Computed values

compound  case  theory  remark  activation barrier (from the adsorbed state) [eV]  transition-state energy (relative to the separated reactants) [eV]  reverse barrier [eV]  overall barrier (largest rise from any state to a later one) [eV]
α-cristobalite SiO2(101) with 4.9 single silanols per nm²  etch step (*O)2SiCl2 + Cl2(g) → (*O)SiCl3 + *OCl (Cl2 breaking the Si-O back bond; once the site has reacted with 1 HCl), 1.63 nm² cell  RPBE//r²SCAN+rVV10  r2SCAN+rVV10 missed its lab check on barriers; a lower path may exist  2.70  2.82  1.05  2.82